Computed values

Within HSE06 hybrid DFT, NbV3Au4 (I4/mmm) (remark: doubtful: the cells may be in different spin or electronic states, so their differences needn't come from the stated change) is found to have a NbAu–VAu mixing energy (P4/mmm endmembers as reference) of -246.5 meV per atom.
Within DFT-LDA, Nb₃VAu₄ (I4/mmm, No. 139) (remark: doubtful: it includes the strain energy of another functional's geometry) is found to have a NbAu–VAu mixing energy (P4/mmm endmembers as reference) of 26.45 meV per atom.